Formula; Space group; Theory; Remark; Energy of mixing ΔE_mix (reference states: SrAu2AgZn2 and BaAu2AgZn2, both in space group P-3m1) [meV/atom]
monoclinic ordered Ba0.5Sr0.5Au2AgZn2; C2/m, monoclinic; DFT (LDA); doubtful: it includes the strain energy of another functional's geometry; 5.806